First-principles data

r2SCAN run on Ta3Al2C in P4132, N substituting for C, 1 in 4 finished: lattice constant a = 7.048 Å, average bond length at the dopant site (6 nearest neighbors) = 2.193 Å, change in cell volume per atom = -0.617 %
PBEsol run on TiVInC in P-3m1, neutral C vacancy (next to 6 V), 32-atom cell, from the pure elements finished: defect formation enthalpy ΔH_f = 2.9 eV
HSE06 run on Cu2ZnSnS4 in I-42m, Ge substituting for Zn, 1 in 4 finished: calculated largest energy gap near the Fermi level = 0.677 eV, calculated occupied-unoccupied gap = 0.677 eV
PBEsol run on CuLaSrTe3 in P21/m, no. 11 finished: formation energy from the elements = -1.2 eV/atom
HSE06 run on Zn7IrSr2 in P-4m2, no. 115, neutral Sr vacancy (V_Sr), 30-atom host supercell finished: density of states within about 0.4 eV of the Fermi energy = 0.414 states/eV per atom
r2SCAN run on MgP4 in P21/c, no. 14, Sn atom occupying a P lattice site (Sn_P) (4-fold site), sublattice concentration 1/32 finished: calculated largest energy gap near the Fermi level = 0.353 eV, calculated occupied-unoccupied gap = 0.353 eV
LAK run on Pd2PtTe4Se2 in Cm, no. 8, Cl atom occupying a Se lattice site (Cl_Se) (next to 3 Pd), sublattice concentration 1/6 (remark: doubtful: it includes the strain energy of another functional's geometry) finished: ΔE_sub = -1.0 eV
optB88-vdW run on Zr3S5Te, two-dimensional crystal (remark: doubtful) finished: ionization potential (IP) = 6.2 eV
PBEsol run on filled beta-Mn-type Pd2Mo3N finished: density of states within about 0.4 eV of the Fermi energy = 0.545 states/eV per atom
r2SCAN run on Zr3HfLi2N6 in Cm, no. 8 finished: calculated electronic band gap = 2.2 eV
rev-vdW-DF2 run on NiV3 in Pm-3n, no. 223 finished: density of states within about 0.4 eV of the Fermi energy = 1.339 states/eV per atom
PBEsol run on TbPo in Fm-3m, no. 225, (110) surface, film 9.0 angstroms in thickness finished: magnetization M = 2.8 μB/atom
r2SCAN run on Bi3Ag4Mg4Sb in I4mm, no. 107 finished: crystal density = 7.603 g/cc, nearest-neighbor distance averaged over all atoms = 2.958 Å, lattice constant a = 6.353 Å, c-axis length = 13.82 Å, average distance between Bi and its 9 nearest neighbours = 3.084 Å, average distance between Sb and its 9 nearest neighbours = 3.048 Å
LDA run on Pt3CoCa2Si4 in P-4m2, no. 115 finished: density of states within about 0.4 eV of the Fermi energy = 0.501 states/eV per atom, degree of spin polarisation around E_F = 0.94 %, highest spin magnetic moment among all atomic sites = 0.456 Bohr magnetons
HSE06 run on SnYMg14 in Amm2, no. 38, Ag atom occupying a Mg lattice site (Ag_Mg) (site 4 of 7), sublattice concentration 1/42 finished: density of states within about 0.4 eV of the Fermi energy = 0.392 states/eV per atom
r2SCAN run on IrTiGe in P-6m2, no. 187, neutral C at an interstitial site (C_i), 36-atom host supercell finished: density of states within about 0.4 eV of the Fermi energy = 0.542 states/eV per atom
r2SCAN run on ordered Sn0.25Ge0.75 in R3m, no. 160, (11-20) surface, H-terminated 6.3 Å slab finished: ionization potential (IP) = 4.7 eV
r2SCAN run on Pt9Rh2Fe in P4/mmm, no. 123, Mn atom occupying a Fe lattice site (Mn_Fe), sublattice concentration 1/4 finished: density of states within about 0.4 eV of the Fermi energy = 1.169 states/eV per atom, degree of spin polarisation around E_F = -1.88 %, M_tot per cell = 26.61 Bohr magnetons, highest spin magnetic moment among all atomic sites = 4.164 Bohr magnetons
rev-vdW-DF2 run on Mo2Nb3 in I4/mmm, no. 139 finished: density of states within about 0.4 eV of the Fermi energy = 0.825 states/eV per atom
LDA run on Zr6C3N2 in C2/m, no. 12, (110) surface, film 4.7 angstroms in thickness finished: electron work function = 3.2 eV
r²SCAN+SOC run on Sc4RhPd2Ga in R-3m, (10-10) surface, 6.7 Å film finished: density of states within about 0.2 eV of the Fermi energy = 0.724 states/eV per atom
r²SCAN+D3(BJ) run on orthorhombic CuGeO3, Na atom occupying a Ge lattice site (Na_Ge), sublattice concentration 1/6 (remark: not the ground state) finished: M_tot per cell = 5 Bohr magnetons, highest spin magnetic moment among all atomic sites = 0.779 Bohr magnetons
r2SCAN run on Pt3Cr in P63/mmc, no. 194 finished: transverse sound velocity v_t of the polycrystalline aggregate = 1.998 km s⁻¹, Debye temperature from elastic constants = 271.9 K
PBEsol run on NbLaMg2N4 in Pmn21, no. 31, Ce atom occupying a La lattice site (Ce_La), sublattice concentration 1/4 finished: ΔE_sub = 0.5 eV
r2SCAN run on Fr4K2I3Cl3 in P-3m1 finished: c33 = 17.32 GPa, c44 = 9.90 GPa, energy of mixing ΔE_mix (reference states: Fr2KI3 and Fr2KCl3, both in space group P-3m1) = 13.49 meV/atom, Poisson's ratio from the Hill-averaged bulk and shear moduli = 0.309, longitudinal wave velocity of the polycrystalline aggregate = 2.133 km s⁻¹, transverse sound velocity v_t of the polycrystalline aggregate = 1.122 km s⁻¹
PBEsol run on Ba2MgBi2 in Ibam finished: calculated electronic band gap = 0.5 eV
r2SCAN run on NiNbAs in Pnma, no. 62, (001) surface, film 14.4 angstroms in thickness finished: electron work function = 4.0 eV
PBEsol run on AuPt8 in I4/mmm, no. 139, Pd atom occupying a Pt lattice site (Pd_Pt) (next to 1 Au and 11 Pt), sublattice concentration 1/24 finished: ΔE_sub = -0.1 eV
LDA run on Zn7SSe6 in Imm2, neutral S-on-Se antisite (site 2 of 3), 28-atom cell finished: calculated largest energy gap near the Fermi level = 1.086 eV, calculated occupied-unoccupied gap = 1.086 eV
HSE06 run on AlCo2Mn, (110) slab, approximately 10 Å thick (remark: doubtful: the cells may be in different spin or electronic states, so their differences needn't come from the stated change) finished: electron work function = 4.5 eV
HSE06 run on MgCd7Se4Te4 in P3m1, neutral Se vacancy (site 1 of 4), 48-atom cell finished: calculated largest energy gap near the Fermi level = 1.117 eV, calculated occupied-unoccupied gap = 1.117 eV
PBEsol+DMFT run on Ni2Co5Mn in P4/mmm, no. 123, neutral Co vacancy (V_Co) (next to 8 Co and 4 Ni), 32-atom host supercell finished: maximum dynamically screened moment of a d shell in the paramagnetic state = 3.383 Bohr magnetons, max. d-shell μ_inst = 3.590 Bohr magnetons